Computed values

| Crystal | Case | Theory | Remark | +1/0 trap level above the valence band edge of amorphous Si3N4 [eV] | Depth of the (+1/0) defect level below the conduction band edge of amorphous Si3N4 [eV] | +1/0 trap level above the valence band edge of amorphous SiO2 [eV] | Depth of the (+1/0) defect level below the conduction band edge of amorphous SiO2 [eV] |
|---|---|---|---|---|---|---|---|
| O vacancy near the interface of a SiO2 layer on top of Si3N4 | 0.2 Å into the amorphous Si3N4 from interface 1, at a site bonded to 2 Si | HSE06 | one site in one model; one charge is only metastable; the glass itself may hold the carrier; the defect moves or rebonds away from this site; this method missed its lab check | -0.81 | 5.25 | 1.61 | 5.86 |